Calculated properties

## Tl2MgSe2 in R-3m, rhombohedral
rev-vdW-DF2 results
ρ: 7.00 g/cm³
decomposition energy (negative if stable): 30 meV/atom

## Ag2HgSnSe2S2 in C2, monoclinic
r²SCAN+rVV10 results
ρ: 6.11 g/cm³
decomposition energy (negative if stable): 29 meV/atom
E_coh: 3.04 eV per atom

## NaCaTiTaO6 in P-1, triclinic
r2SCAN meta-GGA results
ρ: 5.64 g/cm³
E_coh: 6.45 eV per atom

## SnTa2O6 in P-31m, trigonal
r²SCAN+rVV10 results
ρ: 7.66 g/cm³
decomposition energy (negative if stable): 104 meV/atom
E_coh: 6.78 eV per atom

## CsZnTh2SbTe4 in I4/mcm, tetragonal
r2SCAN meta-GGA results
ρ: 7.06 g/cm³
decomposition energy (negative if stable): 130 meV/atom
E_coh: 3.93 eV per atom
DOS at EF: 0.25 per eV per atom

## NiPtS2Cl2 in P-3m1, trigonal
r²SCAN+rVV10 results
ρ: 5.44 g/cm³
decomposition energy (negative if stable): 9 meV/atom
E_coh: 4.08 eV per atom

## RuVO4 in Pc, monoclinic
r2SCAN meta-GGA results
ρ: 5.95 g/cm³
E_coh: 5.65 eV per atom
DOS at EF: 0.126 per eV per atom

## Pd2TiO6 in Pnnm, orthorhombic
r2SCAN meta-GGA results
ρ: 6.24 g/cm³
E_coh: 4.71 eV per atom

## W3Si4O8S6 in P-1
r²SCAN+rVV10 results
ρ: 4.91 g/cm³
decomposition energy (negative if stable): 39 meV/atom
E_coh: 6.18 eV per atom

## Ac4As3 in Pm-3m, cubic
r²SCAN+rVV10 results
ρ: 7.40 g/cm³
decomposition energy (negative if stable): 85 meV/atom
E_coh: 4.94 eV per atom
DOS at EF: 0.50 per eV per atom

## Hf3V4O16 in P-1, triclinic
r²SCAN+U results
ρ: 6.50 g/cm³
decomposition energy (negative if stable): 52 meV/atom

## LiNdO2 in P21/c, monoclinic
r²SCAN+rVV10 results
ρ: 6.22 g/cm³
decomposition energy (negative if stable): -15 meV/atom

## InNbO3 in P1, triclinic, no spin
r2SCAN meta-GGA results
ρ: 5.64 g/cm³

## α-lead(II) oxide in P4/nmm, tetragonal
optB86b-vdW results
ρ: 9.11 g/cm³
decomposition energy (negative if stable): -191 meV/atom
measured: density 9.35 g/cm³ (red, tetragonal (litharge), 303 K, X-ray)

## Ta2In2CS2 in R-3m
vdW-DF3-opt2 results
ρ: 8.30 g/cm³
decomposition energy (negative if stable): 7 meV/atom
DOS at EF: 0.34 per eV per atom

## WO3 (tungsten trioxide) in P212121, orthorhombic
r2SCAN meta-GGA results
ρ: 7.12 g/cm³
decomposition energy (negative if stable): -47 meV/atom
E_coh: 6.43 eV per atom
measured: WO3 (P21/c): cohesive energy 2439.8 kJ/mol (atomisation enthalpy at 298 K); WO3 (α): density 7.29 g/cm³ (theoretical (X-ray) density)

## Zn2BeSe3 in Imm2, orthorhombic
r²SCAN+rVV10 results
ρ: 5.08 g/cm³
decomposition energy (negative if stable): 13 meV/atom
E_coh: 3.41 eV per atom

## Cu2ZnO2 in P41212, tetragonal
r2SCAN meta-GGA results
ρ: 6.20 g/cm³
decomposition energy (negative if stable): 59 meV/atom
E_coh: 3.89 eV per atom

## InGeSe in R-3m, rhombohedral
r2SCAN meta-GGA results
ρ: 5.23 g/cm³
decomposition energy (negative if stable): 6 meV/atom
E_coh: 3.38 eV per atom

## Si3N4 (silicon nitride) in P3, trigonal
r2SCAN meta-GGA results
ρ: 3.19 g/cm³
decomposition energy (negative if stable): 24 meV/atom
E_coh: 6.00 eV per atom
measured: Si3N4 (phase not stated): density 3.2 g/cm³ (fiber); Si3N4 (α, P31c): cohesive energy 3993.2 kJ/mol

## MgInSe2 in P4/mmm, tetragonal
r2SCAN meta-GGA results
ρ: 5.34 g/cm³
decomposition energy (negative if stable): 130 meV/atom
E_coh: 3.24 eV per atom
DOS at EF: 0.24 per eV per atom

## AcVO4 in P21/c, monoclinic
r²SCAN+U results
ρ: 6.34 g/cm³
decomposition energy (negative if stable): -266 meV/atom

## LiMg2SbP in Cmcm, orthorhombic
DFT-LDA results
ρ: 3.20 g/cm³
decomposition energy (negative if stable): 82 meV/atom
DOS at EF: 0.08 per eV per atom

## ThPbSb in P4/nmm, tetragonal
r²SCAN+rVV10 results
ρ: 10.31 g/cm³
decomposition energy (negative if stable): 59 meV/atom
E_coh: 4.79 eV per atom
DOS at EF: 0.63 per eV per atom